Simulation summary

When the removal of one surface atom as SiF2(g) on F adsorbed on clean Si(111)-2×2 (adatom and rest-atom structure), 15.6 atoms/nm² (1.53 nm² supercell) is calculated with r2SCAN+rVV10 (remark: not checked against measurements; a rebuilt layer, which a real surface needn't reach; an upper bound), the minimum removal energy over the sites sampled, any ligands coming from the surface is 2.31 eV.
We ran HSE06//r2SCAN+rVV10 on the removal of one surface atom as Ge(g) on O adsorbed at 0.7 per nm² on H-terminated Ge(110) (one H on each top Ge) (1.36 nm² supercell) (remark: not checked against measurements; an upper bound) and found that its minimum removal energy over the sites sampled, any ligands coming from the surface is 6.10 eV.
When the removal of one surface atom as GaCl3(g) on GaN(10-10) with one OH on each top Ga and one H on each top N, after 4.1 OH per nm² are replaced by Cl (0.99 nm² supercell) is calculated with rev-vdW-DF2//r2SCAN+rVV10 (remark: not checked against measurements; an upper bound), the minimum removal energy over the sites sampled, any ligands coming from the surface is 5.80 eV.
We ran r2SCAN+rVV10 on the removal of one surface atom as Rh(g) on initially bare Rh(111), after adsorbing 4.0 Cl per nm² (0.75 nm² cell) (remark: not checked against measurements; an upper bound; r2SCAN+rVV10's magnetism here may be an artefact) and found that its minimum removal energy over the sites sampled, any ligands coming from the surface is 6.96 eV.
We ran r2SCAN+rVV10 on the removal of one surface atom as CH4(g) on 4H-polytype SiC(000-1) with a single H on each top C atom, after it has adsorbed 8.1 H per nm² (0.98 nm² supercell) (remark: not checked against measurements; a rebuilt layer, which a real surface needn't reach; an upper bound; on the hexagonally stacked one of this polytype's two terraces) and found that its minimum removal energy over the sites sampled, any ligands coming from the surface is 1.10 eV.